Relaxed structures from a DFT study of Sn on Mg's site in Mg3CdTe4 (P-43m)

They can include metastable forms and reference structures, such as a clean host or a free molecule. Learned potentials proposed many of the starting structures, and made any amorphous part.

A periodic cell (Cd6Mg17SnTe24), relaxed in r2SCAN+rVV10 with forces of up to 0.23 eV/Å left:
48
Lattice="6.4584 -6.4584 6.4584 6.4584 -6.4584 -6.4584 6.4584 12.9167 0" pbc="T T T"
Te 8.062 -5.01 -4.86
Te 11.216 -1.654 -4.811
Te 8.032 1.552 -4.802
Te 11.189 4.747 -4.768
Sn 7.531 -2.175 -4.295
Mg 12.931 3.203 -3.25
Mg 9.647 -6.561 -3.17
Mg 12.889 -3.21 -3.224
Mg 6.487 3.231 -3.21
Mg 9.697 0.014 -3.117
Mg 9.76 6.509 -3.11
Te 4.978 -4.688 -1.801
Te 11.191 -4.788 -1.685
Te 4.854 1.588 -1.656
Te 14.507 -1.658 -1.596
Te 11.301 1.645 -1.598
Te 17.698 1.575 -1.618
Te 8.102 4.81 -1.604
Te 14.5 4.776 -1.579
Te 8.071 11.193 -1.592
Te 8.07 -1.647 -1.46
Cd 12.751 -6.417 -0.055
Cd 12.781 6.525 -0.086
Mg 9.766 9.544 -0.08
Mg 16.083 -3.292 0.024
Cd 19.242 -0.162 -0.025
Cd 12.865 -0.041 0.05
Mg 3.241 3.119 -0.025
Mg 16.052 3.11 0.004
Mg 9.676 3.215 0.038
Cd 6.432 6.429 0.005
Mg 9.663 -3.317 0.11
Cd 6.358 0.004 0.123
Te 11.142 -8.112 1.617
Te 11.279 4.82 1.639
Te 8.091 8.054 1.615
Te 8.04 -4.905 1.676
Te 4.766 -1.715 1.668
Te 11.24 -1.671 1.696
Te 14.517 1.549 1.692
Te 8.069 1.623 1.682
Mg 12.886 3.199 3.221
Mg 9.646 6.409 3.228
Mg 9.617 -6.491 3.312
Mg 6.429 -3.284 3.252
Mg 9.631 -0.039 3.289
Te 11.246 1.608 4.84
Te 8.025 -1.677 4.886

A periodic cell (Cd6Mg17SnTe24, charge +2), relaxed in HSE06:
48
Lattice="6.4584 -6.4584 6.4584 6.4584 -6.4584 -6.4584 6.4584 12.9167 0" pbc="T T T"
Te 8.069 -4.836 -4.826
Te 11.317 -1.646 -4.815
Te 8.085 1.66 -4.796
Te 11.298 4.792 -4.798
Mg 9.747 0.038 -3.312
Mg 9.642 6.417 -3.311
Sn 6.463 -3.23 -3.225
Mg 12.93 3.171 -3.227
Mg 9.721 -6.503 -3.147
Te 4.853 -4.829 -1.633
Te 11.304 -4.839 -1.631
Te 8.073 -1.633 -1.635
Te 14.568 -1.642 -1.632
Te 11.28 1.602 -1.629
Te 4.812 1.66 -1.626
Te 8.104 4.848 -1.637
Te 14.567 4.786 -1.621
Cd 13.039 -6.397 -0.051
Mg 9.742 -3.295 0.037
Mg 3.177 -3.171 0.035
Mg 16.148 -3.233 -0.002
Cd 12.934 -0.02 -0.018
Mg 16.119 3.134 -0.014
Mg 9.686 3.225 -0.032
Mg 3.267 3.318 -0.021
Cd 6.455 6.469 -0.022
Cd 6.387 0.07 0.051
Cd 12.99 6.375 0.053
Te 11.316 -8.084 1.635
Te 8.101 -4.839 1.632
Te 4.813 -1.623 1.632
Te 11.269 -1.623 1.609
Te 8.111 1.62 1.608
Te 14.523 1.64 1.646
Te 11.262 4.831 1.609
Te 8.11 8.075 1.609
Mg 6.458 -3.231 3.22
Mg 12.906 -3.179 3.23
Mg 9.703 0.009 3.219
Mg 6.503 3.217 3.226
Mg 12.87 3.231 3.224
Mg 9.676 6.446 3.223
Mg 9.651 -6.42 3.307
Te 4.828 -4.824 4.803
Te 8.095 -1.642 4.799
Te 11.271 1.632 4.829
Te 14.531 4.828 4.822
Cd 12.806 6.389 6.407

A periodic cell (Cd6Mg17SnTe24, charge +1, net moment 1 μB), relaxed in HSE06:
48
Lattice="6.4584 -6.4584 6.4584 6.4584 -6.4584 -6.4584 6.4584 12.9167 0" pbc="T T T"
Te 8.154 -4.908 -4.909
Te 11.301 -1.637 -4.825
Te 8.099 1.645 -4.811
Te 11.291 4.801 -4.816
Mg 9.755 0.047 -3.268
Mg 9.657 6.415 -3.27
Mg 9.729 -6.491 -3.19
Sn 6.486 -3.21 -3.218
Mg 6.468 3.239 -3.222
Mg 12.93 3.207 -3.233
Te 11.298 -4.811 -1.644
Te 14.572 -1.638 -1.63
Te 4.827 1.637 -1.641
Te 11.306 1.636 -1.617
Te 8.1 4.817 -1.626
Te 14.567 4.802 -1.642
Te 11.236 8.014 -1.565
Te 8.191 -1.54 -1.538
Cd 12.991 -6.411 -0.05
Mg 16.151 -3.236 -0.002
Cd 12.942 -0.013 -0.006
Mg 9.693 3.223 -0.008
Mg 16.127 3.174 -0.02
Mg 3.268 3.271 -0.027
Cd 12.963 6.387 0.039
Cd 6.461 6.459 -0.016
Mg 9.65 9.71 0.03
Mg 9.752 -3.264 0.051
Cd 6.426 0.059 0.052
Te 11.231 -8.008 1.555
Te 8.091 -4.823 1.627
Te 4.828 -1.641 1.629
Te 11.305 -1.625 1.644
Te 8.106 1.649 1.647
Te 14.551 1.633 1.645
Te 11.273 4.813 1.637
Te 8.097 8.076 1.631
Mg 6.462 -3.23 3.224
Mg 9.698 0.001 3.221
Mg 6.48 3.25 3.233
Mg 12.891 3.207 3.225
Mg 9.687 6.452 3.225
Mg 9.647 -6.43 3.267
Te 4.831 -4.824 4.806
Te 8.104 -1.643 4.803
Te 11.273 1.624 4.828
Te 14.546 4.796 4.804
Cd 12.862 6.396 6.406

A periodic cell (Cd6Mg17SnTe24), relaxed in HSE06:
48
Lattice="6.4584 -6.4584 6.4584 6.4584 -6.4584 -6.4584 6.4584 12.9167 0" pbc="T T T"
Te 8.225 -4.966 -5.013
Te 8.1 1.624 -4.857
Te 11.261 4.828 -4.855
Te 11.26 -1.626 -4.843
Mg 9.714 -6.484 -3.244
Sn 6.448 -3.256 -3.212
Mg 12.893 -3.187 -3.233
Mg 9.729 0.053 -3.241
Mg 6.475 3.195 -3.245
Mg 12.87 3.251 -3.234
Mg 9.62 6.393 -3.243
Te 11.257 -4.79 -1.669
Te 4.841 1.597 -1.684
Te 14.515 4.843 -1.675
Te 14.539 -1.627 -1.636
Te 11.286 1.668 -1.611
Te 8.061 4.773 -1.618
Te 8.247 -1.477 -1.484
Te 11.086 7.909 -1.465
Cd 12.932 -6.411 -0.084
Mg 3.28 3.233 -0.077
Mg 16.09 3.215 -0.071
Mg 16.14 -3.233 -0.028
Cd 6.437 0.042 0.045
Cd 12.904 -0.003 -0.012
Mg 9.668 3.22 0.027
Cd 6.459 6.446 -0.007
Mg 9.727 -3.231 0.053
Cd 12.905 6.39 0.05
Mg 9.616 9.676 0.061
Te 11.156 -7.97 1.455
Te 8.064 -4.821 1.618
Te 4.832 -1.661 1.624
Te 14.554 1.616 1.609
Te 11.315 -1.63 1.662
Te 8.072 1.657 1.677
Te 11.267 4.78 1.68
Te 8.032 8.078 1.675
Mg 9.643 -6.453 3.207
Mg 6.453 -3.24 3.222
Mg 9.684 -0.004 3.217
Mg 12.914 3.169 3.221
Mg 9.672 6.454 3.223
Te 8.091 -1.64 4.798
Te 11.277 1.61 4.826
Te 14.558 4.768 4.781
Te 11.273 8.083 4.804
Cd 12.901 6.395 6.375

A periodic cell (Cd6Mg17SnTe24, charge -1, net moment 1 μB), relaxed in HSE06:
48
Lattice="6.4584 -6.4584 6.4584 6.4584 -6.4584 -6.4584 6.4584 12.9167 0" pbc="T T T"
Te 11.282 4.796 -4.924
Te 7.924 -4.673 -4.712
Mg 9.607 -6.362 -3.357
Mg 9.755 0.047 -3.286
Mg 12.912 3.237 -3.312
Mg 9.641 6.317 -3.295
Mg 6.434 3.145 -3.223
Sn 5.771 -2.616 -2.606
Te 14.56 4.81 -1.754
Te 11.273 -4.789 -1.729
Te 14.56 -1.624 -1.674
Te 11.336 1.663 -1.662
Te 4.783 1.607 -1.624
Te 8.07 4.716 -1.648
Te 8.368 -1.466 -1.473
Te 11.115 7.733 -1.478
Cd 12.961 -6.433 -0.177
Mg 16.138 -3.258 -0.061
Mg 3.307 -3.226 -0.091
Mg 16.112 3.161 -0.148
Mg 9.747 -3.288 0.045
Cd 6.46 -0.013 -0.014
Cd 12.93 -0.006 -0.026
Mg 9.7 3.18 0
Cd 13.014 6.331 0.036
Cd 6.51 6.434 -0.026
Cd 0.11 0.066 0.051
Mg 3.143 3.135 0.056
Te 11.102 -7.932 1.291
Te 14.537 -4.85 1.578
Te 8.085 -4.844 1.646
Te 11.348 -1.656 1.641
Te 4.806 -1.617 1.631
Te 14.579 1.612 1.612
Te 4.811 4.827 1.562
Te 8.113 8.101 1.591
Te 8.082 1.648 1.659
Te 11.307 4.734 1.651
Mg 9.712 -6.542 3.225
Mg 6.426 -3.234 3.197
Mg 9.695 -0.031 3.179
Mg 12.932 3.168 3.249
Mg 6.441 3.284 3.186
Mg 9.708 6.442 3.16
Te 8.133 -1.687 4.765
Te 11.285 1.572 4.808
Te 14.523 4.798 4.82
Te 11.312 8.023 4.775

A periodic cell (Cd6Mg17SnTe24, charge -2), relaxed in HSE06:
48
Lattice="6.4584 -6.4584 6.4584 6.4584 -6.4584 -6.4584 6.4584 12.9167 0" pbc="T T T"
Te 8.089 -4.845 -4.882
Te 11.305 4.807 -4.874
Te 11.325 -1.617 -4.821
Te 8.146 1.59 -4.842
Mg 12.956 3.267 -3.255
Mg 9.666 -6.349 -3.247
Mg 9.801 0.021 -3.184
Mg 6.547 3.188 -3.212
Mg 9.687 6.377 -3.245
Sn 6.231 -2.778 -2.775
Te 8.096 -8.055 -1.669
Te 11.3 -4.712 -1.674
Te 4.779 1.784 -1.668
Te 14.587 -1.615 -1.616
Te 11.371 1.723 -1.61
Te 8.152 4.752 -1.595
Te 11.145 7.854 -1.466
Te 8.443 -1.197 -1.207
Cd 5.435 -0.879 -0.863
Cd 12.942 -6.395 -0.133
Mg 16.152 3.216 -0.099
Mg 16.174 -3.261 -0.022
Mg 3.326 -3.191 0.026
Cd 0.106 -0.034 -0.028
Cd 12.922 0.004 0.001
Cd 6.507 6.425 -0.015
Mg 9.763 -3.178 0.055
Mg 9.647 3.107 0.119
Mg 3.209 3.23 0.055
Cd 12.952 6.381 0.08
Te 11.148 -7.921 1.386
Te 8.101 -4.81 1.632
Te 7.967 1.547 1.58
Te 14.612 1.624 1.619
Te 8.101 8.096 1.628
Te 11.395 -1.62 1.717
Te 11.291 4.75 1.687
Te 4.791 -1.65 1.822
Mg 9.647 0.063 3.132
Mg 9.75 -6.44 3.245
Mg 6.568 3.235 3.176
Mg 12.945 3.166 3.24
Mg 9.706 6.458 3.209
Mg 6.507 -3.233 3.26
Te 8.156 -1.611 4.81
Te 11.305 1.583 4.819
Te 14.585 4.765 4.78
Te 11.324 8.039 4.812

A periodic cell (Cd6Mg17SnTe24, charge +2), relaxed in DD-RSH-CAM with forces of up to 0.12 eV/Å left:
48
Lattice="6.4584 -6.4584 6.4584 6.4584 -6.4584 -6.4584 6.4584 12.9167 0" pbc="T T T"
Te 8.069 -4.828 -4.817
Te 11.311 -1.651 -4.811
Te 8.088 1.663 -4.793
Te 11.294 4.789 -4.795
Mg 9.746 0.039 -3.311
Mg 9.642 6.416 -3.31
Sn 6.463 -3.23 -3.224
Mg 12.93 3.172 -3.226
Mg 9.722 -6.503 -3.148
Te 4.853 -4.82 -1.642
Te 11.299 -4.834 -1.636
Te 8.073 -1.642 -1.643
Te 14.571 -1.647 -1.636
Te 11.275 1.606 -1.633
Te 4.809 1.664 -1.629
Te 8.107 4.843 -1.64
Te 14.572 4.783 -1.625
Cd 13.039 -6.397 -0.052
Mg 9.742 -3.295 0.037
Mg 3.178 -3.171 0.035
Mg 16.148 -3.233 -0.002
Cd 12.933 -0.02 -0.018
Mg 16.119 3.134 -0.015
Mg 9.686 3.224 -0.031
Mg 3.266 3.318 -0.022
Cd 6.454 6.468 -0.022
Cd 6.388 0.071 0.051
Cd 12.989 6.375 0.053
Te 11.316 -8.094 1.644
Te 8.104 -4.836 1.636
Te 4.809 -1.627 1.636
Te 11.265 -1.628 1.612
Te 8.114 1.624 1.612
Te 11.259 4.827 1.613
Te 8.114 8.08 1.613
Te 14.529 1.645 1.651
Mg 6.457 -3.23 3.221
Mg 12.906 -3.18 3.229
Mg 9.702 0.009 3.218
Mg 6.503 3.218 3.225
Mg 12.87 3.23 3.224
Mg 9.676 6.445 3.222
Mg 9.652 -6.419 3.307
Te 4.824 -4.821 4.799
Te 8.099 -1.645 4.795
Te 11.266 1.636 4.825
Te 14.538 4.823 4.817
Cd 12.807 6.388 6.406

A periodic cell (Cd6Mg17SnTe24, charge +1, net moment 1 μB), relaxed in DD-RSH-CAM:
48
Lattice="6.4584 -6.4584 6.4584 6.4584 -6.4584 -6.4584 6.4584 12.9167 0" pbc="T T T"
Te 8.157 -4.903 -4.902
Te 11.295 -1.64 -4.821
Te 8.106 1.649 -4.806
Te 11.287 4.797 -4.809
Mg 9.755 0.047 -3.265
Mg 9.657 6.416 -3.271
Mg 9.729 -6.491 -3.192
Sn 6.484 -3.211 -3.217
Mg 6.468 3.239 -3.222
Mg 12.932 3.208 -3.232
Te 11.293 -4.808 -1.65
Te 14.578 -1.641 -1.636
Te 4.822 1.64 -1.647
Te 11.303 1.642 -1.621
Te 8.105 4.813 -1.633
Te 14.572 4.801 -1.646
Te 11.231 8.016 -1.568
Te 8.194 -1.546 -1.542
Cd 12.991 -6.411 -0.052
Mg 16.151 -3.235 -0.001
Cd 12.942 -0.013 -0.007
Mg 9.693 3.224 -0.007
Mg 16.127 3.174 -0.02
Mg 3.268 3.27 -0.027
Cd 12.963 6.387 0.04
Cd 6.461 6.458 -0.018
Mg 9.65 9.71 0.03
Mg 9.752 -3.265 0.052
Cd 6.426 0.059 0.051
Te 11.228 -8.013 1.558
Te 8.094 -4.818 1.633
Te 4.825 -1.645 1.632
Te 11.299 -1.628 1.649
Te 14.554 1.638 1.648
Te 11.27 4.808 1.644
Te 8.099 8.081 1.634
Te 8.112 1.652 1.652
Mg 6.459 -3.231 3.225
Mg 9.698 0.001 3.224
Mg 6.48 3.25 3.232
Mg 12.893 3.207 3.225
Mg 9.687 6.453 3.224
Mg 9.647 -6.43 3.265
Te 4.826 -4.823 4.803
Te 8.107 -1.65 4.799
Te 11.271 1.631 4.824
Te 14.552 4.794 4.801
Cd 12.862 6.395 6.407

A periodic cell (Cd6Mg17SnTe24), relaxed in DD-RSH-CAM:
48
Lattice="6.4584 -6.4584 6.4584 6.4584 -6.4584 -6.4584 6.4584 12.9167 0" pbc="T T T"
Te 8.235 -4.965 -5.013
Te 8.104 1.629 -4.853
Te 11.257 4.824 -4.851
Te 11.257 -1.63 -4.84
Mg 9.717 -6.485 -3.244
Sn 6.447 -3.257 -3.211
Mg 12.893 -3.187 -3.234
Mg 9.731 0.055 -3.242
Mg 6.475 3.196 -3.246
Mg 12.87 3.251 -3.234
Mg 9.617 6.39 -3.244
Te 11.254 -4.785 -1.672
Te 4.839 1.602 -1.688
Te 14.519 4.839 -1.681
Te 14.542 -1.631 -1.639
Te 11.282 1.673 -1.614
Te 8.063 4.767 -1.622
Te 8.258 -1.476 -1.485
Te 11.074 7.906 -1.463
Cd 12.933 -6.41 -0.085
Mg 3.282 3.234 -0.078
Mg 16.088 3.215 -0.072
Mg 16.14 -3.233 -0.028
Cd 6.438 0.043 0.046
Cd 12.903 -0.004 -0.012
Mg 9.668 3.22 0.027
Cd 6.458 6.446 -0.008
Mg 9.729 -3.232 0.054
Cd 12.906 6.388 0.051
Mg 9.614 9.676 0.063
Te 11.147 -7.969 1.454
Te 8.068 -4.816 1.622
Te 4.828 -1.666 1.628
Te 14.557 1.62 1.613
Te 11.312 -1.634 1.666
Te 8.077 1.661 1.68
Te 11.263 4.776 1.684
Te 8.035 8.082 1.68
Mg 9.642 -6.451 3.208
Mg 6.453 -3.24 3.223
Mg 9.684 -0.003 3.216
Mg 12.914 3.169 3.221
Mg 9.671 6.453 3.223
Te 8.096 -1.644 4.794
Te 11.273 1.613 4.822
Te 14.562 4.764 4.777
Te 11.268 8.087 4.799
Cd 12.9 6.395 6.374

A periodic cell (Cd6Mg17SnTe24, charge -1, net moment 1 μB), relaxed in DD-RSH-CAM:
48
Lattice="6.4584 -6.4584 6.4584 6.4584 -6.4584 -6.4584 6.4584 12.9167 0" pbc="T T T"
Te 11.277 4.792 -4.92
Te 7.937 -4.675 -4.714
Mg 9.61 -6.363 -3.353
Mg 9.757 0.047 -3.286
Mg 12.912 3.237 -3.312
Mg 9.639 6.316 -3.295
Mg 6.434 3.145 -3.224
Sn 5.772 -2.615 -2.604
Te 14.563 4.806 -1.758
Te 11.272 -4.785 -1.73
Te 14.562 -1.629 -1.678
Te 11.332 1.667 -1.666
Te 8.073 4.711 -1.652
Te 4.78 1.613 -1.628
Te 8.376 -1.468 -1.476
Te 11.106 7.736 -1.479
Cd 12.961 -6.434 -0.175
Mg 16.138 -3.258 -0.061
Mg 3.306 -3.225 -0.088
Mg 16.111 3.161 -0.148
Mg 9.748 -3.287 0.044
Cd 6.459 -0.014 -0.015
Cd 12.929 -0.007 -0.027
Mg 9.7 3.18 0
Cd 13.015 6.332 0.035
Cd 6.51 6.433 -0.027
Cd 0.108 0.066 0.05
Mg 3.145 3.139 0.054
Te 11.094 -7.934 1.295
Te 8.089 -4.838 1.649
Te 14.541 -4.846 1.582
Te 11.344 -1.661 1.645
Te 4.803 -1.622 1.636
Te 14.582 1.616 1.615
Te 4.809 4.824 1.565
Te 8.116 8.103 1.596
Te 8.086 1.651 1.662
Te 11.303 4.731 1.654
Mg 9.711 -6.538 3.226
Mg 6.426 -3.233 3.198
Mg 9.695 -0.032 3.179
Mg 12.932 3.168 3.248
Mg 6.44 3.283 3.185
Mg 9.708 6.441 3.16
Te 8.136 -1.69 4.761
Te 11.28 1.576 4.804
Te 14.527 4.794 4.815
Te 11.307 8.027 4.771

A periodic cell (Cd6Mg17SnTe24, charge -2), relaxed in DD-RSH-CAM with forces of up to 0.12 eV/Å left:
48
Lattice="6.4584 -6.4584 6.4584 6.4584 -6.4584 -6.4584 6.4584 12.9167 0" pbc="T T T"
Te 8.105 -4.851 -4.889
Te 11.3 4.803 -4.87
Te 11.322 -1.619 -4.818
Te 8.15 1.596 -4.839
Mg 12.955 3.267 -3.253
Mg 9.67 -6.35 -3.246
Mg 9.803 0.025 -3.185
Mg 6.547 3.188 -3.213
Mg 9.684 6.375 -3.245
Sn 6.224 -2.779 -2.775
Te 8.1 -8.06 -1.674
Te 11.297 -4.709 -1.675
Te 4.774 1.789 -1.677
Te 8.132 11.22 -1.682
Te 14.59 -1.621 -1.621
Te 11.368 1.727 -1.614
Te 8.153 4.747 -1.6
Te 11.133 7.853 -1.466
Te 8.454 -1.198 -1.209
Cd 5.449 -0.86 -0.846
Cd 12.943 -6.395 -0.131
Mg 16.151 3.216 -0.099
Mg 16.174 -3.26 -0.023
Mg 3.323 -3.194 0.028
Cd 0.103 -0.036 -0.03
Cd 12.921 0.002 0
Cd 6.506 6.424 -0.016
Mg 9.766 -3.178 0.058
Mg 9.647 3.108 0.116
Mg 3.212 3.232 0.053
Cd 12.953 6.38 0.079
Te 11.138 -7.922 1.387
Te 8.103 -4.805 1.634
Te 7.973 1.552 1.585
Te 14.614 1.626 1.622
Te 8.102 8.098 1.635
Te 11.393 -1.624 1.721
Te 11.287 4.746 1.69
Te 4.785 -1.658 1.827
Mg 9.647 0.06 3.132
Mg 9.748 -6.438 3.242
Mg 6.564 3.234 3.175
Mg 12.945 3.166 3.24
Mg 9.706 6.456 3.209
Mg 6.507 -3.232 3.261
Te 8.159 -1.615 4.807
Te 11.3 1.587 4.814
Te 11.319 8.044 4.807
